compound; symmetry; functional; remark; E_f [eV per atom]
ScZrSnC; #187; PET-OMAD-S (machine-learned potential); -; -0.8
CsAsSTe; #160; RPA@r2SCAN; -; -0.5
Cu3Ga; #225; HSE06; -; -0.1
SrZn2Ga; #166; r2SCAN; -; -0.3
A15 V3Ir; -; RPA@r2SCAN; -; -0.5
MgTa3C; #221; PET-MAD-S 1.6 (machine-learned potential); -; -0.1
GaAlB2Sb4; #38; MACE-MPA-0+D3(BJ) (machine-learned potential); -; 0.2
MgB2C2; #58; MACE-MPA-0 (machine-learned potential); -; -0.2
AgAu5Zn2; I4/mmm; r2SCAN; -; -0.1
ordered ZnSe0.4Te0.6; #160; PBEsol; -; -0.5
CdHgZn4Se2Te4; #5; PBEsol; -; -0.4
Y2ZrIn2; #71; SevenNet-l3i5 (machine-learned potential); doubtful: it relaxed to a cell whose proportions differ from the given one's by over 8%; -0.3
GeHgSeTe; P-6m2; r2SCAN; doubtful: it includes the strain energy of another functional's geometry; 0.0
Sc2GaN3; #47; PET-OMAD-S (machine-learned potential); -; -1.4
CaY2GeO6; #148; r2SCAN; -; -3.1
CaIrCoSi2; I-4m2; optPBE-vdW; -; -0.8
ordered Hg0.5Zn0.5S; #31; optPBE-vdW; -; -0.5
Zr2Zn; C2/m; HSE06; -; -0.2
HfAlC2; #123; r2SCAN-L; -; -0.2
rubidium cyanamide; #12; PET-MAD-S 1.6 (machine-learned potential); -; -0.6
Ba2TeCl2; #164; r2SCAN; -; -2.6
Zn7Se6Te; R3m; LDA; doubtful: it includes the strain energy of another functional's geometry; -0.6
ordered Sn0.25Ge0.75; #122; PBEsol; -; 0.0
MgYAu2Ga2; P-3m1; r2SCAN; -; -0.7